Computed values

r2SCAN + transition-state theory run on interstitial H₂ in an amorphous In–Ga–Zn oxide with atomic ratio In:Ga:Zn = 1:1:2, mean over sites beside voids (remark: a learned potential made the glass; not checked against measurements) finished: log10 of the per-second rate, lowest barrier, for H₂ → metal-site H + hydroxyl at charge 0 and 100 °C = 5.7, log10 of the per-second rate, lowest barrier, for H₂ → metal-site H + hydroxyl at charge 0 and 250 °C = 7.4, log10 of the per-second rate, lowest barrier, for H₂ → metal-site H + hydroxyl at charge 0 and 400 °C = 8.4